Computed values

Compound, Case, Theory, Remark, Result
"Si(111), with one H on each top Si atom", "etch step F2(g) → F (on a further H) + F (on a further Si), with the surface's Si-H parted, which frees HF (the first reaction of F2 near the Si-Si back bond of (*Si)3SiF), 1.15 nm² cell", r²SCAN+rVV10, this method missed its lab check on barriers; another bond may react more easily; no saddle was found, activation energy from the initial state 0.00 eV
α-cristobalite SiO2(101) with 4.9 single silanols per nm², "reaction O-H* + MoOCl4 → O-MoCl4(OH)*, 1.63 nm² cell", rev-vdW-DF2//r²SCAN+rVV10, r2SCAN+rVV10 missed its lab check on barriers; a higher saddle may lie on the way, activation barrier relative to the adsorbed state 0.59 eV; transition-state energy relative to the separated reactants -0.17 eV